adsorbate-free GaN(10-10), etch step ClF3(g) → ClF (on 1 N) + 2 F (each on 1 Ga) (ClF3 breaking its Cl-F bond), 0.99 nm² cell by rev-vdW-DF2//r2SCAN+rVV10 (remark: not checked against measurements; the path was followed in a higher electronic state) => ΔE (separated reactants → product) -4.35 eV
wurtzite AlN in P63mc, C on N's site next to Mg on Al's site, charge +1, spin 1/2, about C1 symmetry, nucleus: C with 1 N at 1.59 Å, 3 Al at 1.93 to 2.25 Å and 1 Mg at 2.37 Å, part of the defect and with the most spin by r2SCAN on HSE06 geometries (remark: this charge is never the stable one) => Voronoi spin population of the atom 0.660 electrons
hexagonal Ti (titanium) in P63/mmc, #194, 15-atom titanium nanoislands of triangular shape supported on the (0001)-oriented surface, unreconstructed, one layer high on the crystal's own sites, 6×6 cell, one bounded by A steps (square microfacets) and one by B steps (triangular microfacets) by DFT-PBEsol (remark: not checked against measurements; includes the corners and the periodic images) => E(A-step island) − E(B-step island) 13.0 meV, island energy difference ΔE (A-type minus B-type steps) normalized by the perimeter in atomic spacings 0.8 meV
HfZrO4 in Pc, Y on Zr's site, net spin 1 μB at charge 0 and 0 μB at charge -1 by DFT-HSE06 (remark: the same atoms are lower as another defect; the host also self-traps holes; such energies were too low in their lab check) => vertical valence-band-to-defect transition energy, initial charge 0 1.93 eV
C-type scandium oxide, Ni atom occupying a Sc lattice site (NiSc), on the 8a site with 6 O neighbours at a mean 2.12 Å by r2SCAN with HSE06 band edges (remark: a further charge may be stable; this method missed its lab check) => maximum stable charge state, q_max 1 e, lowest stable defect charge state -3 e
α-cristobalite SiO2(101) with 4.9 single silanols per nm², band of the bend of OH bonded to Hf and O (the higher in wavenumber of 2 such; one mode per cell) at the reacting site after the step O-HfCl3* + H2O2 → O-HfCl2(OOH)* + HCl (earlier: HfCl4 binds at O-H and loses Cl as HCl), 1.6 nm² cell by DFT-PBEsol (remark: not checked against measurements; the product may have lower forms) => IR intensity per cell from the dynamic dipole normal to the surface 6.1 km/mol
Si(100)-(2×1):F with one F per dimer atom, etch step (*Si)2(*SiF)SiF → the surface without it + SiF2(g) (SiF2 leaving, with its neighbour's F; doped with As; As in place of a subsurface Si, two bonds from the site), 1.18 nm² cell by r2SCAN+rVV10 (remark: a state is metallic, and so sensitive to the k-mesh; the saddle may be that of another motion) => zero-point energy correction to the activation energy -0.12 eV
the reaction AlH(EtCp)* → AlH* + (EtCp)* on Al-terminated NiAl(100) by RPBE//rev-vdW-DF2 (remark: this method puts whole depositions too far uphill; an adsorbate's ring lies on the surface, and has nearly left its metal) => reaction energy for separately adsorbed reactants and products -1.11 eV
rutile (titanium dioxide), Co atom occupying a Ti lattice site (CoTi), charge +1, spin 1, about C1 symmetry, nucleus: O with 3 Ti at 1.90 to 2.02 Å, 2.83 Å from the atom with the most spin by r2SCAN on HSE06 geometries (remark: this charge is never the stable one; in a test radical the isotropic part was over 25% off the all-electron value) => Fermi contact hyperfine coupling a_iso of ¹⁷O -1.61 MHz, ¹⁷O dipolar hyperfine coupling T (A∥ = a_iso + 2T) -1.63 MHz
fluorinated monoclinic HfO2(001) surface with 7.6 bridging F atoms per nm², C atom (bonded to 2 H, O and C) of intact adsorbed EtOH, coverage 0.95 per nm² by r2SCAN on r2SCAN+rVV10 geometries (remark: one of several forms of this termination; the surface is metastable, as it has a lower form) => Bader atomic charge q(C) in the electronic ground state 0.38 e, Bader charge of C with the core hole (hole charge included) -0.61 e, adsorbate Bader electron gain in the core-hole state (overstates charge transfer) 0.12
amorphous In-Ga-Zn oxide (In:Ga:Zn = 2:1:2), O atom (bonded to 1 In, 1 Ga and 2 Zn; 3.60 Å from the defect) at an O vacancy holding one H (charge -1; as H on metal; the missing O was bonded to 2 In and 1 Ga; nearest metals Ga at 1.6 Å, In at 1.6 Å, In at 2.8 Å, Ga at 3.2 Å and Zn at 3.5 Å) by DFT-r2SCAN (remark: such values missed their lab check; a learned potential made the glass; it may ionize in a larger cell; metals trap two of the electrons, and in HSE06 such forms are almost never as stable as charge +1; the sign means little, as η is near 1) => ¹⁷O NMR quadrupolar coupling parameter C_Q 1.81 MHz, quadrupolar asymmetry parameter ηQ 0.96
O interstitial near the amorphous Al2O3/amorphous InGa3Zn2O8 interface, 1.9 Å into the amorphous InGa3Zn2O8 from interface 1, bonded to 2 Ga + 1 Zn at charge +1, bonded to 1 Ga + 1 In + 1 Zn at charge -2 by TASK (remark: one site in one model; the glass itself may hold the carrier; the defect moves or rebonds away from this site; the same calculation in HSE06 missed its lab check) => (+1/0) charge transition level above the a-InGa3Zn2O8 VBM 0.57 eV